{"formula": "monoclinic Ge23SiO48", "sg": "C2", "xc": "r2SCANh", "calculated density [g/cm3]": 4.21, "ΔE vs. competing phases [meV/atom]": 56}
{"formula": "tetragonal Zn2LaPN4", "sg": "I-42m", "xc": "HSE06 with spin-orbit coupling where it matters, over all directions", "conduction-band effective mass [m0]": 0.34}
{"formula": "trigonal YSiTe3", "sg": "P-31m", "xc": "the study of doping limits (r2SCAN+rVV10, against HSE06's band edges)", "n-type dopability limit below the conduction-band minimum (CBM) [eV]": -0.45, "Fermi-level limit for hole doping, measured upward from the top of the valence band [eV]": 0.24}
{"formula": "orthorhombic NiSr2Ge3", "sg": "Fmmm", "xc": "r²SCAN", "shear modulus [GPa]": 42, "E [GPa]": 102}
{"formula": "hexagonal FeTaB", "sg": "P-62m", "xc": "r2SCAN, by a search for non-collinear orders", "total magnetic moment allowing for noncollinear order [μB per formula unit]": 0.00}
{"formula": "hexagonal PbAu2Sb", "sg": "P-6m2", "xc": "r²SCAN", "calculated density [g/cm3]": 12.17, "ΔE vs. competing phases [meV/atom]": 0, "E_coh per atom [eV/atom]": 3.10, "DOS at EF [per eV per atom]": 0.40}
{"formula": "monoclinic Al3Se2S2", "sg": "C2/m", "xc": "r2SCAN+rVV10", "remark": "with most of the surface rearranged", "elongation of the Wulff shape": 1.28, "flatness of the crystal's equilibrium form": 1.19, "Wulff area fraction of the main facet family [%]": 38, "area-weighted mean surface energy from the Wulff construction [J m-2]": 0.289, "energy of formation of a 5 nm nanocrystal [eV/atom]": -0.874, "sphericity (Wulff construction)": 0.88}
{"formula": "YAlO3", "sg": "Pnma", "xc": "the study of doping limits (r2SCAN, against HSE06's band edges)", "n-type dopability limit below the conduction-band minimum (CBM) [eV]": 1.71, "Fermi-level limit for hole doping, measured upward from the top of the valence band [eV]": 0.86}